First-principles data

## MoSe₂Te₂Ti (P6̄m2), Sb replacing Se, biaxially strained by -0.8% in the ordered crystal's own (0001) plane, 1 out of 8
PET-MAD-S 1.6 (machine-learned potential) results
remark: doubtful: it includes the strain energy of another functional's geometry
substitution energy: 1.60 eV

## LuN (Fm3̄m), (001) surface plane, t_film = 11.7 Å
PBEsol results
electron affinity: 3.28 eV

## Ba₂Cu₃LuO₆ (P4/mmm), (101) surface plane, t_film = 3.6 Å
PBEsol results
surface energy: 0.92 J/m2

## Ti3SnS8 (P-3m1), neutral S interstitial, 36-atom cell, from the pure elements
PBE+D3(BJ) results
defect formation energy: 1.11 eV

## chalcopyrite CuGaSe₂, (110) surface plane, t_film = 3.9 Å
PBEsol results
ionization energy: 5.60 eV

## AgIn, (100) surface slab, approximately 7 Å thick, indexed in the unit cell of the ordered structure
WC results
density of states within about 0.2 eV of the Fermi level: 0.399 states/eV per atom

## ordered SrIn₀.₅Al₃.₅ (C2), neutral H interstitial defect, vs. pure elements, 30 atoms/cell
PBEsol+D3(BJ) results
remark: doubtful: it includes the strain energy of another functional's geometry
defect formation energy: 0.16 eV

## ordered NbAs₀.₅P₀.₅ (Imm2)
PBE results
remark: doubtful: it includes the strain energy of another functional's geometry
energy of formation: -0.86 eV/atom